## ZnMn2O4 (space group I41/a)
r²SCAN+U results
electron DOS mass m_de: 2.5 m0
effective density of states at the conduction band edge at 300 K: 9.7e+19 cm^-3
energy separation to the next conduction band of the same spin: 0.30 eV
m_h*: 2.5 m0
hole DOS mass m_dh: 8.2 m0
valence-band effective DOS at 300 K: 5.9e+20 cm^-3

## LaAu2In3 (space group C2/m)
r2SCAN meta-GGA results
DOS(E_F): 0.31 per eV per atom

## CsPa2F11 (space group Ibam)
r2SCAN meta-GGA results
formation energy: -3.93 eV atom⁻¹

## NiGe64 (space group R-3m)
r2SCAN meta-GGA results
formation energy: 0.02 eV atom⁻¹

## HfZr4N6 (space group Cmcm)
r2SCAN meta-GGA results
EFG V_zz (Hf): 39.7 ×10²¹ V/m²
η of the EFG at Hf: 0.84
Hf quadrupolar coupling constant C_Q (absolute value): 3233 MHz
highest NQR transition frequency for Hf: 640 MHz

## Na2CaP2O7 (space group P-1)
GW (G₀W₀@r²SCAN) results
calculated direct gap E_g^dir: 8.75 eV
quasiparticle renormalization factor Z at the VBM: 0.81
quasiparticle renormalization factor Z at the CBM: 0.88

## Nb3RuIr2 (space group Cmmm)
r2SCAN meta-GGA results
unscreened intraband plasma energy: 7.17 eV
minimum unscreened plasma energy over polarizations: 6.89 eV
lowest plasmon energy: 12.95 eV
α_s (opaque sample): 35 %
light transmittance τ_v of a 10 nm layer: 11 %
hyperbolic spectral bandwidth Δ(ħω): 0.00 eV

## Tl2CaCdCl6 (space group P4mm)
r²SCAN+rVV10 results
nearest-neighbour Cd–Cl distance: 2.57 Å
nearest-neighbour Ca–Cl distance: 2.61 Å
nearest-neighbour Tl–Cl distance: 3.33 Å

## Ba4PtTi2O10 (space group Cmce)
r2SCAN meta-GGA results
per-atom electron population of the occupied O(2p) states: 5.1
mean energy of the filled oxygen 2p states measured from the valence band edge: -2.61 eV

## YMnInTe3 (space group Cmcm)
r²SCAN+rVV10 results
avg. Bader vol. (Y): 16.3 Å^3
avg. Bader vol. (Mn): 15.5 Å^3
avg. Bader vol. (In): 29.7 Å^3
avg. Bader vol. (Te): 42.3 Å^3

## Rb2PbPuS4 (space group P2/m)
HSE06 hybrid DFT results
calculated band gap E_g: 1.03 eV

## Mg6NiAu5 (space group Cmmm)
r2SCAN meta-GGA results
Ni 3d partial density of states at the Fermi level per eV per Ni atom: 0.64
Au 5d partial density of states at the Fermi level per eV per Au atom: 0.046

## CsAg2YCl6 (space group R3)
r²SCAN+rVV10 results
formation energy relative to the convex hull: 58 meV per atom
cohesive energy (E_coh): 3.74 eV atom⁻¹
volumetric mass density: 3.90 g/cc

## CaNiGe (space group P21/c)
r2SCAN meta-GGA results
C_abs/V of a small sphere in water (400–700 nm): 22 μm²/μm³
C_abs/V of a small sphere in water (700–1350 nm): 5.8 μm²/μm³

## Ni2GaSe3 (space group Cc)
r2SCAN meta-GGA results
largest on-site spin moment (sphere-integrated): 1.06 Bohr magnetons
average spin splitting in the highest 1 eV of occupied states: 0.053 eV
splitting between spin-up and spin-down bands averaged over the bottom 1 eV of empty states: 0.031 eV
maximum spin polarisation of the current: 43 %
energy of the most stable non-altermagnetic spin configuration with respect to the most stable altermagnetic one: 7.2 meV per magnetic atom

## HfMoAl6 (space group P4/mmm)
r2SCAN meta-GGA results
remark: metallic, and in good metals electrons carry most of the heat
K/μ: 1.34
P-wave velocity V_P: 6.77 km/s
shear wave velocity: 4.14 km/s
average speed of sound: 4.57 km/s
Θ_D: 542 K
minimum lattice thermal conductivity: 1.3 W/m-K

## Pt2S3 (space group R-3m)
r²SCAN+rVV10 results
avg. Bader vol. (Pt): 16.5 Å^3
avg. Bader vol. (S): 19.0 Å^3

## NZP-type KZr2(AsO4)3
r2SCAN meta-GGA results
electron DOS mass m_de: 8.7 m0
effective density of states at the conduction band edge at 300 K: 6.5e+20 cm^-3
energy separation to the next conduction band: 0.01 eV
m_h*: 2.5 m0
hole DOS mass m_dh: 2.6 m0
valence-band effective DOS at 300 K: 1.1e+20 cm^-3

## Ca6IrZn (space group Amm2)
r2SCAN meta-GGA results
worst-axis ρ_0λ: 31.4 ×10⁻¹⁶ Ω m²
transport spin polarization: 5 %

## CrSbO4 (space group Cmmm)
r²SCAN+U results
K/μ: 1.87
P-wave velocity V_P: 7.91 km/s
shear wave velocity: 4.42 km/s
average speed of sound: 4.92 km/s
Θ_D: 663 K
minimum lattice thermal conductivity: 1.9 W/m-K

## CrTiN (space group P4/nmm)
r2SCAN meta-GGA results
DOS(E_F): 0.24 per eV per atom

## NdCu9Sn4 (space group I4/mcm)
r2SCAN meta-GGA results
average volume per atom: 16.1 Å³/atom

## Mg2NiIn (space group P4/mmm)
r2SCAN meta-GGA results
dip position in the reflection spectrum: 530 nm
R_min at the reflectivity dip: 62 %

## RhIr2Si2 (space group P-3m1)
r2SCAN meta-GGA results
EFG V_zz (Rh): -4.36 ×10²¹ V/m²
η of the EFG at Rh: 0.00
EFG V_zz (Si): 2.09 ×10²¹ V/m²
η of the EFG at Si: 0.00

## YPdGe3 (space group P2/m)
r2SCAN meta-GGA results
avg. Bader vol. (Y): 16.2 Å^3
avg. Bader vol. (Pd): 20.6 Å^3
avg. Bader vol. (Ge): 20.3 Å^3

## Rb2TlMnCl6 (space group P-1)
r²SCAN+U+rVV10 results
electronic density of states N(E_F) with SO coupling: 0.12 per eV per atom

## Cu3As4O6F6 (space group Cm)
r2SCAN meta-GGA results
average volume per atom: 13.0 Å³/atom

## CmSI (space group R-3m)
HSE06 hybrid DFT results
calculated direct gap E_g^dir: 3.48 eV
calculated E_g^SOC: 3.14 eV

## Ca2InAl (space group Amm2)
r2SCAN meta-GGA results
EFG V_zz (In): 13.0 ×10²¹ V/m²
η of the EFG at In: 0.09
In quadrupolar coupling constant C_Q (absolute value): 243 MHz
highest NQR transition frequency for In: 40.4 MHz
EFG V_zz (Al): 2.20 ×10²¹ V/m²
η of the EFG at Al: 0.23

## Sc6Ir5Ga (space group Immm)
r2SCAN meta-GGA results
average Bader charge of Sc: 1.61 e
average Bader charge of Ir: -1.80 e
average Bader charge of Ga: -0.70 e

## SrCaZnF6 (space group P-31c)
r2SCAN meta-GGA results
band gap pressure coefficient: 27.6 meV/GPa
calculated band-gap deformation potential dE_g/d ln V: -1.72 eV
calculated volume deformation potential of the minimum direct band gap: -1.72 eV
bulk modulus of elasticity: 62.6 GPa

## (S8)3(AsI3) (space group R3m)
r²SCAN+rVV10 results
EFG V_zz (As): -12.0 ×10²¹ V/m²
η of the EFG at As: 0.00
As quadrupolar coupling constant C_Q (absolute value): 89.9 MHz
highest NQR transition frequency for As: 45.0 MHz
EFG V_zz (I): 86.7 ×10²¹ V/m²
η of the EFG at I: 0.01